DFT results

trigonal CeTh2O6 (P-3m1) was studied in HSE06, where its calculated band gap equals 3.54 eV.

tetragonal Nb3Ir2Pt (P4/mmm) was studied in r2SCAN, where its states at Fermi level with spin-orbit coupling equals 0.78 per eV per atom and its cohesive energy with spin-orbit coupling equals 6.79 eV/atom.

Within r2SCAN, orthorhombic SrAg3F6 (Cmmm) is found to have an energy above hull of 57 meV/atom, a cohesive energy of 3.65 eV/atom and a density of 5.18 g/cm³.

tetragonal AgCu2TiS4 (I-42m) was studied in r2SCAN, where its formation energy equals -0.68 eV/atom.